compound & symmetry & case & functional & remark & κ_L ∥ c at room temperature [W/(m K)] \\
\hline
indium gallium zinc oxide & R3m, no. 160 & Pt substitutional on In, ordered model, q = +1, n_def = 1×10²⁰ cm⁻³, without phonon-carrier scattering & PBEsol (partly with r2SCAN force constants) + T-matrix and Boltzmann transport & the same calculation in r2SCAN missed its lab check on dopants that give free carriers; the defect's scattering is probably a little low; the real, disordered material conducts heat much less well & 15.6 \\